Calculated properties

At the r2SCAN molecular dynamics level, the recoil ejection of HfCl from the surface of hydroxylated monoclinic HfO2(001), with 7.6 bridging OH per nm², then modified (OH replaced by Cl: 5.7 per nm²) (kick away from the surface along its normal, on HfCl as a whole incl. bridging ligands, 4 Hf-O, 1 Hf-Cl and 1 Cl-Hf anchoring bonds, Hf 2.52 Å below the topmost atom, 1.06 nm² cell, 0 K) (remark: not checked against measurements; may be off, as the trajectory didn't conserve energy well) shows an outward kinetic energy left to the HfCl2O once it has escaped (estimated after a recoil of 13.77 eV) of 0.19 eV.